HgSn3TeSe3 (Amm2); MS-PBEl; density of states within about 0.2 eV of the Fermi level: 0.276 states/eV per atom
FeIr2Al4 (I4/mmm); DFT (PBEsol); density of states within about 0.2 eV of the Fermi level: 0.290 states/eV per atom; shear modulus (Hill average): 105.1 GPa; Young's modulus (Hill average): 265.8 GPa; elastic constant C11: 300.4 GPa; elastic constant C12: 125.0 GPa; elastic constant C13: 130.2 GPa
RhNiPd4 (Amm2); DFT (r2SCAN); density of states within about 0.2 eV of the Fermi level: 0.937 states/eV per atom; spin polarisation near the Fermi level: -60.46 %; largest spin moment on one atom: 1.307 μB
Zr4TaN4 (I4/m); SOGGA; density of states within about 0.2 eV of the Fermi level: 0.308 states/eV per atom